DFT results

Q: What does rSCAN give for Bi<sub>2</sub>S<sub>3</sub> in R-3c, rhombohedral ([0001] axis strained by +1.6%, remaining dimensions unchanged)?
A: The E(ε) − E(0) is 1.410 meV/atom and the uniaxial stress σ (positive in tension) is 1.068 GPa.

Q: What does PET-OMat-S (machine-learned potential) give for Li2Ga2Se3Te in C2 (+1% biaxial strain in the (010) plane)?
A: The E(ε) − E(0) is 0.846 meV/atom and the mean biaxial stress (tension positive) is 0.510 GPa.

Q: What does DFT-PBEsol give for Mg2CuAlSe4 in I-42m (+3% biaxial strain in the (100) plane)?
A: The E(ε) − E(0) is 7.077 meV/atom and the mean biaxial stress (tension positive) is 1.571 GPa.

Q: What does DFT (LDA) give for Al<sub>2</sub>InB<sub>2</sub>As<sub>5</sub> in R3m, rhombohedral (under +1.12% shear between [11-20] and [0001])?
A: The E(ε) − E(0) is 0.300 meV/atom and the τ<sub>shear</sub> is 0.441 GPa.

Q: What does PET-MAD-S 1.6 (machine-learned potential) give for BiRb<sub>2</sub>CsF<sub>6</sub> in R3, rhombohedral (biaxial ε<sub>∥</sub> = +0.5%, (0001) plane)?
A: The E(ε) − E(0) is 0.155 meV/atom and the mean biaxial stress (tension positive) is 0.220 GPa.

Q: What does DFT-PBEsol give for RuPd5 in P-62m (-1.5% uniaxial strain along [11-20])?
A: The E(ε) − E(0) is 2.286 meV/atom and the uniaxial stress σ (positive in tension) is -3.374 GPa.

Task: estimate the DFT-r2SCAN result for NaHS in I4/m, tetragonal (biaxial ε<sub>∥</sub> = +2.4%, (001) plane).
Answer: E(ε) − E(0) 2.398 meV/atom and mean biaxial stress (tension positive) 0.838 GPa

Q: What does DFT-r2SCAN give for GaAgSe<sub>2</sub>O<sub>8</sub> in C2/m, monoclinic (biaxial ε<sub>∥</sub> = -1%, (001) plane)?
A: The E(ε) − E(0) is 1.208 meV/atom and the mean biaxial stress (tension positive) is -1.467 GPa.

Task: estimate the PET-MAD-S 1.6+D3(BJ) (machine-learned potential) result for Hg<sub>2</sub>Zn<sub>3</sub>CdS<sub>5</sub>Se in Cm, monoclinic (+3.6% biaxial strain parallel to (001), zero out-of-plane strain).
Answer: E(ε) − E(0) 25.66 meV/atom and mean biaxial stress (tension positive) 4.659 GPa

Q: What does PET-MAD-S 1.6 (machine-learned potential) give for Ag2PtF6 in R-3 (+0.75% shear strain between [1-100] and [0001])?
A: The E(ε) − E(0) is 0.019 meV/atom and the τ<sub>shear</sub> is 0.079 GPa.

Task: estimate the DFT (LDA) result for Al2BPAs2 in P3m1 (+1% biaxial strain in the (0001) plane).
Answer: E(ε) − E(0) 1.969 meV/atom and mean biaxial stress (tension positive) 1.682 GPa

Task: estimate the r²SCAN+D3(BJ) result for In<sub>4</sub>Se<sub>3</sub>S in R3m, rhombohedral (biaxial ε<sub>∥</sub> = -1%, (0001) plane).
Answer: E(ε) − E(0) 1.609 meV/atom and mean biaxial stress (tension positive) -0.916 GPa